rutile-type TiO2–ZrO2 superlattice with (100) interfaces, 3 and 1 cation planes in turn, stress-free, space group P2, the ideal rutile cell's axes, single domain at 0 K and fixed strain
functional: LDA
remark: the same calculation in r2SCAN+rVV10 missed its lab check; the cell is polar, so this may be a frozen ferroelectric's response; undoped rutile TiO2 comes out much too soft
out-of-plane εr between E = ±1 MV/cm: 77.7
polarization change ΔP⊥ under 1 MV/cm applied normal to the layers: 6.79 μC/cm²
energy-storage density W at E = 1 MV/cm (E ⊥ layers): 3.44 J/cm³

rutile-type TiO2 with 2 substitutional Al on the Ti sublattice and 1 vacancy on the O sublattice per 16-formula-unit cell, lowest-energy configuration found, (101) film under +1% biaxial strain, space group P1, ideal rutile axes, single domain, 0 K, constant strain
functional: r²SCAN+rVV10 with PBEsol's Born charges and ε∞
remark: this method missed its lab check; the rutile cell can't hold a distortion that may lower it; for one orientation of the dopants; seems to include a switch that may be irreversible; the cell is polar, so this may be a frozen ferroelectric's response; undoped rutile TiO2 comes out much too soft
out-of-plane εr between E = −1 and +1 MV/cm: 202
out-of-plane polarization change ΔP⊥ under a field of 1 MV/cm applied in the stiffer sense: 12.44 μC/cm²
capacitive energy density at 1 MV/cm (E ⊥ film plane, stiffer bias direction): 5.08 J/cm³

rutile phase of TiO2, (101) film strained 25% of the way to the lattice of IrO2, space group P21/c, the ideal rutile cell's axes, single domain at 0 K and fixed strain
functional: LDA
remark: the same calculation in r2SCAN+rVV10 missed its lab check; undoped rutile TiO2 comes out much too soft
out-of-plane εr between E = −1 and +1 MV/cm: 234
induced polarization along the film normal at E = 1 MV/cm: 20.63 μC/cm²
stored energy density at an out-of-plane field of 1 MV/cm: 9.35 J/cm³

perovskite modification of KNbO3, epitaxial (001) film at 0% misfit strain, R3m symmetry, apc ≤ bpc, single-domain state at 0 K, strain held fixed
functional: GGA-PBEsol
remark: the same calculation in r2SCAN+rVV10 missed its lab check; the cell is polar, so this may be a frozen ferroelectric's response
out-of-plane εr between E = −1 and +1 MV/cm: 48.6
out-of-plane polarization change ΔP⊥ under a field of 1 MV/cm applied in the stiffer sense: 3.41 μC/cm²
capacitive energy density at 1 MV/cm (E ⊥ film plane, stiffer bias direction): 1.63 J/cm³

perovskite SrTiO3 with 1 Ga for Ti and 1 Ta for Ti in 8 formula units, lowest arrangement found, stress-free, space group R-3, pseudocubic axes a ≤ b ≤ c, single domain at 0 K and fixed strain
functional: LDA
remark: the same calculation in r2SCAN+rVV10 missed its lab check; functionals disagree on whether it's polar; omits the quantum motion that keeps real SrTiO3 non-polar
εr along c between E = −1 and +1 MV/cm: 150
induced polarization ΔPc (E ∥ c, 1 MV/cm): 13.19 μC/cm²
energy stored per unit volume in a 1 MV/cm field parallel to c: 4.48 J/cm³

perovskite-type SrHfO3 incorporating 2 H in the interstices and 1 vacancy on the Sr sublattice per 8 formula units, lowest-energy configuration found, zero stress, space group Pm, pseudocubic axes a ≤ b ≤ c, single-domain response at 0 K and constant strain
functional: r²SCAN+rVV10 with PBEsol's Born charges and ε∞
remark: not checked against measurements
ΔD/(ε0 ΔE) along a between E = ±1 MV/cm: 26.7
a-axis polarisation induced by a field of 1 MV/cm in the less polarisable sense: 2.26 μC/cm²
Wst (1 MV/cm, E ∥ a, stiffer sense): 1.13 J/cm³
field-induced polarization along a at 1 MV/cm (softer sense): 2.29 μC/cm²
Wst (1 MV/cm, E ∥ a, softer sense): 1.15 J/cm³

TiO2 in its anatase form, (001) film strained 50% of the way to the lattice of LaNiO3, space group I41/amd, the ideal anatase cell's axes a ≤ b, single domain at 0 K and fixed strain
functional: r²SCAN+rVV10 with PBEsol's Born charges and ε∞
remark: this method missed its lab check
out-of-plane εr between E = −1 and +1 MV/cm: 27.6
induced polarization along the film normal at E = 1 MV/cm: 2.36 μC/cm²
stored energy density at an out-of-plane field of 1 MV/cm: 1.18 J/cm³

perovskite modification of SrTiO3, (110) film clamped to the lattice of CaRuO3, space group Imm2, pseudocubic axes a ≤ b, single domain at 0 K and fixed strain
functional: r²SCAN+rVV10 with PBEsol's Born charges and ε∞
remark: this method missed its lab check; functionals disagree on whether it's polar; seems to include a switch that may be irreversible; the cell is polar, so this may be a frozen ferroelectric's response; omits the quantum motion that keeps real SrTiO3 non-polar
out-of-plane εr between E = −1 and +1 MV/cm: 248
out-of-plane polarization change ΔP⊥ under a field of 1 MV/cm applied in the stiffer sense: 16.63 μC/cm²
capacitive energy density at 1 MV/cm (E ⊥ film plane, stiffer bias direction): 5.65 J/cm³

rutile TiO2 with 1 La for Ti and 1 interstitial Li in 8 formula units, lowest arrangement found, stress-free, space group P1, the ideal rutile cell's axes a ≤ b, single domain at 0 K and fixed strain
functional: LDA
remark: the same calculation in r2SCAN+rVV10 missed its lab check; the rutile cell is partly reconstructed; the cell is polar, so this may be a frozen ferroelectric's response; undoped rutile TiO2 comes out much too soft
εr along c between E = −1 and +1 MV/cm: 51.8
induced dipole moment per unit volume at 1 MV/cm along +c or −c, whichever is dielectrically stiffer: 4.30 μC/cm²
dielectric energy density at 1 MV/cm along the stiffer of the ±c directions: 2.12 J/cm³
change in c-axis polarization on applying 1 MV/cm along c with the softer polarity: 4.69 μC/cm²
U_stored (E = 1 MV/cm, E ∥ c, softer polarity): 2.38 J/cm³

perovskite-type SrTiO3 in which hafnium replaces 1 of the titanium atoms in 4 formula units, (110) film, 0% biaxial strain, space group P1, pseudocubic axes with a ≤ b, single domain, T = 0 K, constant strain
functional: r²SCAN+rVV10 with PBEsol's Born charges and ε∞
remark: this method missed its lab check; for one orientation of the dopants; seems to include a switch that may be irreversible; the cell is polar, so this may be a frozen ferroelectric's response; omits the quantum motion that keeps real SrTiO3 non-polar
out-of-plane εr between E = −1 and +1 MV/cm: 207
out-of-plane polarization change ΔP⊥ under a field of 1 MV/cm applied in the stiffer sense: 6.23 μC/cm²
capacitive energy density at 1 MV/cm (E ⊥ film plane, stiffer bias direction): 2.88 J/cm³

rutile TiO2 with 1 Ti replaced by Lu and 1 interstitial hydrogen in a supercell of 8 formula units, energetically most favorable arrangement found, no external stress, P1 space group, axes of the rutile parent cell with a ≤ b, single-domain fixed-cell response at 0 K
functional: r²SCAN+rVV10 with PBEsol's Born charges and ε∞
remark: this method missed its lab check; undoped rutile TiO2 comes out much too soft
εr along c between E = −1 and +1 MV/cm: 78.6
induced dipole moment per unit volume at 1 MV/cm along +c or −c, whichever is dielectrically stiffer: 6.76 μC/cm²
dielectric energy density at 1 MV/cm along the stiffer of the ±c directions: 3.36 J/cm³
change in c-axis polarization on applying 1 MV/cm along c with the softer polarity: 6.97 μC/cm²
U_stored (E = 1 MV/cm, E ∥ c, softer polarity): 3.48 J/cm³

perovskite-type CaTiO3 in which zirconium replaces 5 of the titanium atoms in 8 formula units, one stress-free quasi-random supercell, space group: P1, pseudocubic axes: a ≤ b ≤ c, single domain, temperature: 0 K, strain: fixed
functional: GGA-PBEsol
remark: not checked against measurements; the cell is polar, so this may be a frozen ferroelectric's response; r2SCAN+rVV10 overestimates undoped CaTiO3's permittivity
effective dielectric constant along the b axis over a ±1 MV/cm field range: 56.1
P_ind along b (E = 1 MV/cm, stiffer sense): 4.82 μC/cm²
stored energy density ∫E dP from 0 to 1 MV/cm along b, on the stiffer side of the P–E curve: 2.39 J/cm³
ΔPb from 0 to 1 MV/cm (E ∥ b, softer sense): 4.94 μC/cm²
stored energy density ∫E dP from 0 to 1 MV/cm along b, on the softer side of the P–E curve: 2.46 J/cm³

beryllium-doped TiO2 anatase with interstitial hydrogen (1 Be in place of Ti and 2 H_int in 8 formula units), most stable of the configurations tested, unstressed P1 structure, axes as in ideal anatase with a ≤ b, single-domain constant-strain values at 0 K
functional: r²SCAN+rVV10 with PBEsol's Born charges and ε∞
remark: this method missed its lab check
effective dielectric constant along the b axis over a ±1 MV/cm field range: 44.9
P_ind along b (E = 1 MV/cm, stiffer sense): 3.82 μC/cm²
stored energy density ∫E dP from 0 to 1 MV/cm along b, on the stiffer side of the P–E curve: 1.90 J/cm³
ΔPb from 0 to 1 MV/cm (E ∥ b, softer sense): 3.95 μC/cm²
stored energy density ∫E dP from 0 to 1 MV/cm along b, on the softer side of the P–E curve: 1.97 J/cm³

Ruddlesden-Popper Sr3Ti2O7, (001) film at -0.5% biaxial strain, space group I4/mmm, the ideal Ruddlesden-Popper cell's axes a ≤ b, single domain at 0 K and fixed strain
functional: LDA
remark: the same calculation in r2SCAN+rVV10 missed its lab check
out-of-plane εr between E = −1 and +1 MV/cm: 28.3
induced polarization along the film normal at E = 1 MV/cm: 2.42 μC/cm²
stored energy density at an out-of-plane field of 1 MV/cm: 1.21 J/cm³

rutile TiO2 with 2 La for Ti and 1 O vacancy in 8 formula units, lowest arrangement found, (101) film clamped to the lattice of SnO2, space group P1, the ideal rutile cell's axes, single domain at 0 K and fixed strain
functional: LDA
remark: the same calculation in r2SCAN+rVV10 missed its lab check; the rutile cell is probably only metastable; the rutile cell is partly reconstructed; for one orientation of the dopants; undoped rutile TiO2 comes out much too soft
out-of-plane εr between E = −1 and +1 MV/cm: 26.8
out-of-plane polarization change ΔP⊥ under a field of 1 MV/cm applied in the stiffer sense: 2.28 μC/cm²
capacitive energy density at 1 MV/cm (E ⊥ film plane, stiffer bias direction): 1.14 J/cm³

anatase cell of 8 TiO2 units with 3 of its titanium atoms replaced by zirconium, P2, one SQS relaxed to σij = 0, ideal anatase frame with a ≤ b, single domain, 0 K, constant strain
functional: GGA-PBEsol
remark: the same calculation in r2SCAN+rVV10 missed its lab check; seems to include a switch that may be irreversible; the cell is polar, so this may be a frozen ferroelectric's response
effective dielectric constant along the b axis over a ±1 MV/cm field range: 81.8
P_ind along b (E = 1 MV/cm, stiffer sense): 4.71 μC/cm²
stored energy density ∫E dP from 0 to 1 MV/cm along b, on the stiffer side of the P–E curve: 1.96 J/cm³
ΔPb from 0 to 1 MV/cm (E ∥ b, softer sense): 9.59 μC/cm²
stored energy density ∫E dP from 0 to 1 MV/cm along b, on the softer side of the P–E curve: 2.65 J/cm³

perovskite modification of LaScO3, epitaxial (110) film at 0% misfit strain, P-1 symmetry, apc ≤ bpc, single-domain state at 0 K, strain held fixed
functional: r²SCAN+rVV10 with PBEsol's Born charges and ε∞
remark: not checked against measurements
out-of-plane εr between E = −1 and +1 MV/cm: 29.9
induced polarization along the film normal at E = 1 MV/cm: 2.56 μC/cm²
stored energy density at an out-of-plane field of 1 MV/cm: 1.27 J/cm³

perovskite modification of BaSnO3, epitaxial (001) film at -2% misfit strain, I4/mcm symmetry, apc ≤ bpc, single-domain state at 0 K, strain held fixed
functional: LDA
remark: not checked against measurements
out-of-plane εr between E = −1 and +1 MV/cm: 20.8
induced polarization along the film normal at E = 1 MV/cm: 1.75 μC/cm²
stored energy density at an out-of-plane field of 1 MV/cm: 0.87 J/cm³

rutile TiO2, (111) film at -0.5% biaxial strain, space group C2/m, the ideal rutile cell's axes a ≤ b, single domain at 0 K and fixed strain
functional: GGA-PBEsol
remark: the same calculation in r2SCAN+rVV10 missed its lab check; its symmetry isn't settled; undoped rutile TiO2 comes out much too soft
out-of-plane εr between E = −1 and +1 MV/cm: 324
induced polarization along the film normal at E = 1 MV/cm: 28.58 μC/cm²
stored energy density at an out-of-plane field of 1 MV/cm: 9.90 J/cm³

rutile TiO2 with 1 Zr for Ti in 8 formula units, stress-free, space group C2/m, the ideal rutile cell's axes a ≤ b, single domain at 0 K and fixed strain
functional: LDA
remark: the same calculation in r2SCAN+rVV10 missed its lab check; undoped rutile TiO2 comes out much too soft
εr along c between E = −1 and +1 MV/cm: 202
induced polarization ΔPc (E ∥ c, 1 MV/cm): 17.78 μC/cm²
energy stored per unit volume in a 1 MV/cm field parallel to c: 8.49 J/cm³

rutile TiO2 with 1 Ti replaced by Dy and 1 interstitial hydrogen in a supercell of 8 formula units, energetically most favorable arrangement found, no external stress, P1 space group, axes of the rutile parent cell with a ≤ b, single-domain fixed-cell response at 0 K
functional: r²SCAN+rVV10 with PBEsol's Born charges and ε∞
remark: this method missed its lab check; the cell is polar, so this may be a frozen ferroelectric's response; undoped rutile TiO2 comes out much too soft
εr along c between E = −1 and +1 MV/cm: 71.5
induced dipole moment per unit volume at 1 MV/cm along +c or −c, whichever is dielectrically stiffer: 6.09 μC/cm²
dielectric energy density at 1 MV/cm along the stiffer of the ±c directions: 3.01 J/cm³
change in c-axis polarization on applying 1 MV/cm along c with the softer polarity: 6.38 μC/cm²
U_stored (E = 1 MV/cm, E ∥ c, softer polarity): 3.21 J/cm³

Ruddlesden–Popper (RP) compound Sr3Hf2O7, (001) film at +2% biaxial strain, space group Cmc21, the ideal Ruddlesden-Popper cell's axes a ≤ b, single domain at 0 K and fixed strain
functional: LDA
remark: not checked against measurements
out-of-plane εr between E = −1 and +1 MV/cm: 15.9
induced polarization along the film normal at E = 1 MV/cm: 1.32 μC/cm²
stored energy density at an out-of-plane field of 1 MV/cm: 0.66 J/cm³

rutile TiO2 with 1 Sc for Ti and 1 interstitial H in 8 formula units, lowest arrangement found, stress-free, space group P1, the ideal rutile cell's axes a ≤ b, single domain at 0 K and fixed strain
functional: GGA-PBEsol
remark: the same calculation in r2SCAN+rVV10 missed its lab check; undoped rutile TiO2 comes out much too soft
εr along c between E = −1 and +1 MV/cm: 102
induced polarization ΔPc (E ∥ c, 1 MV/cm): 8.97 μC/cm²
energy stored per unit volume in a 1 MV/cm field parallel to c: 4.45 J/cm³

perovskite CaTiO3 with 6 Zr for Ti in 8 formula units, one quasi-random cell, stress-free, space group P21, pseudocubic axes a ≤ b ≤ c, single domain at 0 K and fixed strain
functional: r²SCAN+rVV10 with PBEsol's Born charges and ε∞
remark: not checked against measurements; the cell is polar, so this may be a frozen ferroelectric's response; r2SCAN+rVV10 overestimates undoped CaTiO3's permittivity
εr along c between E = −1 and +1 MV/cm: 42.1
induced dipole moment per unit volume at 1 MV/cm along +c or −c, whichever is dielectrically stiffer: 3.64 μC/cm²
dielectric energy density at 1 MV/cm along the stiffer of the ±c directions: 1.85 J/cm³
change in c-axis polarization on applying 1 MV/cm along c with the softer polarity: 3.65 μC/cm²
U_stored (E = 1 MV/cm, E ∥ c, softer polarity): 1.80 J/cm³